{"formula": "Mg3 Sc1", "sg": "Fm-3m", "xc": "r²SCAN", "mean Bader charge (Sc) [e]": 0.77, "mean Bader charge (Mg) [e]": -0.26}
{"formula": "Ir1 Ni1 Zn1", "sg": "I4mm", "xc": "r²SCAN", "mean Bader charge (Ni) [e]": 0.08, "mean Bader charge (Ir) [e]": -0.45, "mean Bader charge (Zn) [e]": 0.37}
{"formula": "(Br3)(AsF6)", "sg": "P-1", "xc": "r2SCAN+rVV10", "mean Bader charge (As) [e]": 3.26, "mean Bader charge (Br) [e]": 0.29, "mean Bader charge (F) [e]": -0.69}
{"formula": "Ga4 Pd3 Y2", "sg": "Cmce", "xc": "r²SCAN", "mean Bader charge (Y) [e]": 1.65, "mean Bader charge (Pd) [e]": -0.96, "mean Bader charge (Ga) [e]": -0.11}